Task: estimate the OFR2 result for rhombohedral Hf4N3 (R3m) (remark: the magnetic order is undecided).
Answer: net magnetic moment 0.09 μB/atom

Q: What does r²SCAN give for Sc3Ir2Cu (Cmmm)?
A: The net magnetic moment is 0.00 μB/atom.

Q: What does r²SCAN give for Zn2Sn2Sb3P (C2)?
A: The net magnetic moment is 0.00 μB/atom.

Q: What does r2SCAN+rVV10 give for rhombohedral Ag4Se8Sn3 (R-3m)?
A: The net magnetic moment is 0.00 μB/atom.

Q: What does HSE give for orthorhombic O3TlV (Pbcm)?
A: The net magnetic moment is 0.00 μB/atom.

Task: estimate the r2SCAN+rVV10 result for BiNbO4 (Pbcn).
Answer: net magnetic moment 0.00 μB/atom

Q: What does r²SCAN give for rhombohedral Co4GaGeMn2 (R-3m)?
A: The net magnetic moment is 1.16 μB/atom.

Task: estimate the r²SCAN result for L12 FeNi3.
Answer: net magnetic moment 1.33 μB/atom
As measured, FeNi3 (Pm-3m) has a saturation moment per atom of 1.22 μB (single crystal, 300 K, atomically ordered, volume magnetization).

Q: What does r²SCAN give for monoclinic Co5GaMn6 (Cm)?
A: The net magnetic moment is 1.50 μB/atom.

Q: What does r²SCAN give for orthorhombic IrO7Sc3 (C2221)?
A: The net magnetic moment is 0.00 μB/atom.

Q: What does r2SCAN+rVV10 give for orthorhombic AgPSe (Pnma)?
A: The net magnetic moment is 0.00 μB/atom.

Q: What does r²SCAN give for rhombohedral HfMo5Ta4 (R-3m)?
A: The net magnetic moment is 0.00 μB/atom.